According to rev-vdW-DF2//r2SCAN+rVV10, the reaction O-H* + AlMe3 → O-AlMe2* + CH4 (first ligand exchange) on trimethylsilylated α-cristobalite SiO2(101), with 2.4 OSiMe3 and 2.4 OH per nm² (1.63 nm² cell) (remark: not checked against measurements) has a reactant E_ad (negative for exothermic adsorption) of -0.82 eV, an E_rxn (non-interacting reactants to non-interacting products) of -2.07 eV and a ΔE (separated reactants → adsorbed products, before desorption) of -1.86 eV. According to HSE06-D3(BJ)//r2SCAN+rVV10, the etch step (*N)GeF3 + HF(g) → *NH + GeF4(g) (HF breaking the last Ge-N back bond; once the site has reacted with 2 HF; Ge in place of the reacting Si atom; the site also has a dative bond to *NH; the site also has a dative bond to *NH2) on β-Si3N4(0001) with a mixed termination of 6.0 NH2 nm⁻² and 6.0 NH nm⁻² (1.50 nm² cell) (remark: not checked against measurements; the reference surface relaxed to a lower form) has an initial-state adsorption energy E_ad (negative for binding) of -0.64 eV. According to RPBE//r2SCAN+rVV10, the etch step (*Si)(*SiH)2Si• + PF5(g) → (*Si)(*SiH)2SiF + PF4(g) (the dangling bond taking F from PF5) on H-Si(110) surface with each top Si atom singly terminated (1.25 nm² cell) (remark: not checked against measurements) has an initial-state adsorption energy E_ad (negative for binding) of 0.38 eV, an E_rxn (non-interacting products minus non-interacting reactants) of -0.43 eV, an energy of the adsorbed products relative to the separated reactants of -0.33 eV and an E_des of the gaseous product of -0.10 eV. At the RPBE//r2SCAN+rVV10 level, the etch step (*Ge)2(*GeH)GeCl + HCl(g) → (*Ge)2GeCl2 + *GeH2 (HCl breaking the Ge-Ge dimer bond) on (2×1)-reconstructed Ge(100) surface with each dimer atom capped by a single H (1.28 nm² cell) (remark: not checked against measurements) shows an initial-state adsorption energy E_ad (negative for binding) of 0.00 eV, an energy of the product state with respect to the non-interacting reactants of 0.59 eV and an E(product) − E(separated reactants) at the best site found of 0.26 eV.